Computed values

Within PBEsol, the neutral niobium vacancy in NbTaHf (P3m1, trigonal) (cell size N_atoms = 27) is found to have a density of states within about 0.4 eV of the Fermi energy of 1.231 states/eV per atom. Within GFN1-xTB (tight binding), a substitutional arsenic impurity at the silicon site (next to 1 C) in Si3C (P-3m1, trigonal) (doped with 16.7% arsenic) (remark: doubtful: it relaxed to a cell whose proportions differ from the given one's by over 8%) is found to have a density of states within about 0.4 eV of the Fermi energy of 0.396 states/eV per atom. Within HSE06, a substitutional cobalt impurity at the copper site in CuBa2O3 (Immm, orthorhombic) (1 of 5 replaced) is found to have a density of states within about 0.4 eV of the Fermi energy of 0.075 states/eV per atom, a spin polarization near the Fermi level of 100 %, a total spin magnetic moment of the cell of 3 Bohr magnetons and a maximum atom-resolved spin moment of 1.879 Bohr magnetons. KHfCl3 (P63/mmc) was studied in SCAN (remark: doubtful), where its density of states within about 0.4 eV of the Fermi energy equals 0.334 states/eV per atom. The neutral tin vacancy (site 2 of 4) in Sn4S3Se2Te3 (P3m1, trigonal) (cell size N_atoms = 36) was studied in r2SCAN+D3(BJ), where its density of states within about 0.4 eV of the Fermi energy equals 0.164 states/eV per atom. A neutral Zr vacancy (next to 2 Y and 10 Zr) in YZr11 (P6/mmm) (36-atom cell) was studied in r2SCAN, where its density of states within about 0.4 eV of the Fermi energy equals 1.206 states/eV per atom. The neutral aluminum vacancy (next to 8 Al and 4 Ti) in Al4MoTi (I-4m2, tetragonal) (cell size N_atoms = 48) was studied in SG4, where its density of states within about 0.4 eV of the Fermi energy equals 0.645 states/eV per atom. Within MS-PBEl, WAu19Sn4 (R3) is found to have a density of states within about 0.4 eV of the Fermi energy of 0.370 states/eV per atom. MnFe6Ge (P-6m2) was studied in r2SCAN+rVV10, where its density of states within about 0.4 eV of the Fermi energy equals 0.650 states/eV per atom, its spin polarization near the Fermi level equals -48.13 % and its maximum atom-resolved spin moment equals 3.809 Bohr magnetons. Within LDA, a neutral Bi-on-Te antisite in Y4GeBi2Te (P2/m) (32-atom cell) is found to have a density of states within about 0.4 eV of the Fermi energy of 0.252 states/eV per atom. Within HISS, a neutral N vacancy in Zr5N2 (P-1) (28-atom cell) is found to have a density of states within about 0.4 eV of the Fermi energy of 0.466 states/eV per atom. Within HSE06, NbRb2Cl6 (Fm-3m, cubic) is found to have a density of states within about 0.4 eV of the Fermi energy of 0.799 states/eV per atom. Within r2SCAN, a substitutional molybdenum impurity at the hafnium site in MnHf (Fd-3m, cubic) (1 of 12 replaced) (remark: doubtful) is found to have a density of states within about 0.4 eV of the Fermi energy of 0.858 states/eV per atom, a spin polarization near the Fermi level of 2.65 %, a total spin magnetic moment of the cell of 6.257 Bohr magnetons and a maximum atom-resolved spin moment of 3.263 Bohr magnetons. Within PBEsol, the neutral zinc vacancy (site 2 of 3) in Zn5AuPd4 (P4/mmm, tetragonal) (cell size N_atoms = 40) is found to have a density of states within about 0.4 eV of the Fermi energy of 0.252 states/eV per atom. The neutral zinc vacancy (site 3 of 3) in Ga3Zn4Ba2Si (P-4m2, tetragonal) (cell size N_atoms = 30) was studied in HSE06, where its density of states within about 0.4 eV of the Fermi energy equals 0.392 states/eV per atom. A substitutional oxygen impurity at the carbon site (next to 3 Hf and 3 Zr) in Zr2Hf2C3 (P-1, triclinic) (1 of 12 replaced) was studied in LDA, where its density of states within about 0.4 eV of the Fermi energy equals 0.357 states/eV per atom.